crystal; space group; system; method; remark; result
6.25 cat.% La + 3.12 cat.% Ge co-doped tetragonal ZrO2 (P42/nmc) with compensating O vacancies on 1.56% of O sites; -; zero external stress, random alloy modelled by one Zr29La2GeO63 SQS; DFT-HSE06; "not checked against measurements; the tetragonal cell is distorted, and is tetragonal only on average"; direction-averaged optical permittivity 4.65
amorphous Al2O3 with 7.2 OH per nm²; -; reaction O-H* + AlMe3 → O-AlMe2* + CH4 (AlMe3 = trimethylaluminium), 1.11 nm² cell, gas at 10 Pa; transition-state theory on ωB97M-V//r2SCAN+rVV10; "r2SCAN+rVV10 missed its lab check on sticking probabilities; a lower path may exist; includes a surface proton's move; one patch of a glass that a learned potential made; the slab has a lower form"; "Arrhenius activation energy at 250 °C, relative to the adsorbed state 0.44 eV; decadic logarithm of the rate coefficient in s⁻¹ for reaction out of the adsorbed state at 250 °C 8.5"
bare Mo(110); -; "HfCl4 adsorbed on a full inhibitor layer of butanal (bound by butanal → C4H7O* + ½ H2; 5.9 per nm²), less one molecule per cell,, 1.54 nm² cell"; r2SCAN+rVV10; "not checked against measurements; the adsorbed precursor has a lower state, perhaps behind a barrier"; adsorption energy of the intact molecule, negative when bound -0.44 eV
formation of [Cu(C3H4N2)(OH)] and 3 H2O from [Cu(H2O)4]⁺ and C3H3N2⁻ in aqueous solution; -; ligand, in any protonation state: imidazole; r2SCAN-D4/SMD//B3LYP-D4 with no outer waters; "the same calculation in ωB97M-V/SMD missed its lab check; the method's mean absolute error on like measurements is 8.8 log units"; log10 of the stability constant at 25 °C 21.6
diamond cubic Si; -; F at an interstitial site paired with substitutional Zn (F_i–Zn_Si), charge 0, spin 1/2, about Cs symmetry, nucleus: Si with 1 Zn at 2.32 Å and 3 Si at 2.32 to 2.35 Å, 4.12 Å from the atom with the most spin, mean of 2 alike; DD-PBE0 on HSE06 geometries; -; Voronoi atomic spin population ρ 0.044 electrons
beta-Si3N4; P63/m; Rh on Si's site, net spin 2 μB at charge -1 and 3 μB at charge -2; DFT-r2SCAN; such values missed their lab check; "E_rel (q = -1, from the q = -2 geometry) 0.73 eV; Huang–Rhys factor S for relaxation in charge state -1 from the geometry of charge state -2 15; effective vibrational energy ħΩ of the charge -1 state along the -1/-2 configuration coordinate 37 meV; E_rel (q = -2, from the q = -1 geometry) 0.81 eV; Huang–Rhys factor S for relaxation in charge state -2 from the geometry of charge state -1 17; effective vibrational energy ħΩ of the charge -2 state along the -1/-2 configuration coordinate 38 meV"
an adlayer of SiCl on Si-terminated C49-TiSi2(021) (axes a < c < b); -; 1.36 nm² cell; rev-vdW-DF2; the surface itself rearranges; "eΦ at an adsorbate coverage of 5.2 per nm² 5.38 eV; adsorbate Bader charge, averaged over the adlayer, at 5.2 adsorbates/nm² -0.21 e; eΦ at an adsorbate coverage of 8.1 per nm² 5.44 eV; adsorbate Bader charge, averaged over the adlayer, at 8.1 adsorbates/nm² -0.13 e"
gas-phase dissociation InMe(OAc)⁻ → In(OAc)⁻ + CH3; -; -; ωB97M-V//ωB97X-D3(BJ); not checked against measurements; fragmentation energy at 0 K 2.35 eV
gas-phase reaction AsMe2(NH2) → AsMe2 + NH2; -; -; ωB97M-V//PBE0-D3(BJ); not checked against measurements; "bond dissociation energy at 298 K (as an enthalpy) 288.6 kJ mol⁻¹; ΔGr at 298 K and 1 bar 242 kJ mol⁻¹; ΔGr at 500 K and 1 bar 210 kJ mol⁻¹; ΔGr at 700 K and 1 bar 180 kJ mol⁻¹"
the bcc Mo(110) / 4 atomic planes of fcc Ir(111) / bcc Mo(110) junction; -; listed from the bottom up, matched at 14:15:14 surface cells, strained by up to 1.5%, each crystal's close-packed rows turned from the last one's by 11° then 11°; DFT-r2SCAN; an idealized interface; "interlayer separation d (lower Mo/Ir) 2.28 angstrom; minimum Mo-Ir distance between the bottom Mo layer and the Ir layer 2.48 angstrom"
diamond (C); -; lattice vacancy paired with substitutional Ge (V_C–Ge_C), total magnetization (μB): 1 for q = -1, 0 for q = -2; HISS; -; "configuration-coordinate difference ΔQ between the q = -1 and q = -2 equilibrium geometries 0.39 amu^½ Å; maximum atomic displacement between charge states -1 and -2 0.04 angstrom"
a-InGaZnO (In:Ga:Zn = 2:1:1); -; "O atom (bonded to 1 In, 1 Ga and 1 Zn; 2.82 Å from the defect) at interstitial H (charge +1; as a hydroxyl; nearest metals In at 2.6 Å, In at 2.8 Å, In at 2.8 Å, In at 3.0 Å and Ga at 3.1 Å)"; LAK on r2SCAN geometries; "such values missed their lab check; a learned potential made the glass"; ¹⁷O C_Q 4.04 MHz